First-principles data

At the DFT (r2SCAN) level, Cu3VS4 [I-42m] (remark: doubtful: the gap is so narrow that the bands may be crossed or inverted) shows a calculated direct gap Eg,dir of 0.410 eV.
According to hybrid DFT (HSE06), Hg₃MgS₄ [Amm2] (sheared by +3.6% between the [001] and [010] axes) has a calculated direct gap Eg,dir of 1.108 eV, a total energy per atom referenced to zero strain of 2.767 meV per atom and a shear stress component of 0.976 GPa.
At the DFT (PBEsol) level, AuLaSe [P4/nmm] (remark: doubtful: the gap is so narrow that the bands may be crossed or inverted) shows a calculated direct gap Eg,dir of 0.863 eV.
According to HSE06@PBE, CaH₃Li [Pm3̄m] has a calculated direct gap Eg,dir of 3.779 eV.
At the PBE0@PBE level, In₆O₁₂W [R3̄] (sheared by +3.6% between the [11̄00] and [0001] axes) shows a calculated direct gap Eg,dir of 4.373 eV.
According to hybrid DFT (HSE06), Bi₂O₈Sr₃ [R3̄m] has a calculated direct gap Eg,dir of 2.891 eV.
At the DFT (r2SCAN) level, As₃Ga₈P₄Sb [P3m1] (remark: doubtful: the gap is so narrow that the bands may be crossed or inverted) shows a calculated direct gap Eg,dir of 0.039 eV.
According to evGW0@PBEsol, BiCs₂O₄Sb [C2] has a calculated direct gap Eg,dir of 3.868 eV.
According to DFT (LDA), C₆N₆O₃ [P2₁] has a calculated direct gap Eg,dir of 2.807 eV.
According to hybrid DFT (HSE06), BSb [P42/mnm] (+1.2% shear strain between [110] and [001]) has a calculated direct gap Eg,dir of 1.342 eV, a directionally averaged hole effective mass (harmonic mean) of 0.269 m0, a total energy per atom referenced to zero strain of 0.670 meV per atom and a shear stress component of 0.948 GPa.
According to hybrid DFT (HSE06), Mg₂S₄Si [P3̄m1] (uniaxial strain ∥ [112̄0]: +2%) has a calculated direct gap Eg,dir of 3.313 eV, a directionally averaged hole effective mass (harmonic mean) of 1.892 m0, a total energy per atom referenced to zero strain of 1.049 meV per atom and a σ_uniaxial (tensile > 0) of 1.059 GPa.
At the r2SCANh level, Ga₄O₁₂ScY₃ [Pm] shows a calculated direct gap Eg,dir of 5.720 eV.
At the r2SCANh level, C₁₀H₂F₄O₂Te [P1̄] shows a calculated direct gap Eg,dir of 3.568 eV.
At the PBE0@PBE level, Hf₂KLaO₆ [Fm3̄m] shows a calculated direct gap Eg,dir of 5.659 eV.
According to GLLB-SC, BaCdSe₄Ti [P2₁/m] has a calculated direct gap Eg,dir of 2.685 eV.
At the HSE12s level, MgS₂Se₂Zn₃ [Pmm2] shows a calculated direct gap Eg,dir of 3.019 eV, a Hill-averaged shear modulus GH of 27.85 GPa, an E_Hill of 73.17 GPa, a Poisson's ratio (Voigt–Reuss–Hill average) of 0.314, a vL (polycrystal) of 4.980 km/s and a S-wave velocity of the polycrystalline material of 2.595 km/s.